ZnRe2O8 (space group P-3m1)
functional: an optimally tuned hybrid (PBE-based, with a spin-orbit correction)
calculated smallest vertical gap minus fundamental gap at the optimally tuned hybrid level: 0.04 eV

Li2TiCl6 (space group P-31m)
functional: r2SCAN+rVV10
volumetric mass density: 2.54 g cm⁻³
energy above the lowest-energy combination of other phases: 39 meV per atom
cohesive energy: 3.74 eV/atom

CaAuBi (space group P63mc)
functional: a constant relaxation time in r2SCAN with spin-orbit coupling
thermopower of the undoped material at 300 K: -8 uV/K
constant-relaxation-time thermoelectric power for 10²⁰ electrons/cm³ at 300 K: -33 uV/K
CRTA Seebeck coefficient α at a p-type carrier density of 10²⁰ cm⁻³ and 300 K: 10 uV/K

GdY(PO4)2 (space group I-4m2)
functional: r2SCAN, at 300 K with vibrations
phonon-corrected volume V at 300 K from the r2SCAN meta-GGA: 12.29 Å^3/atom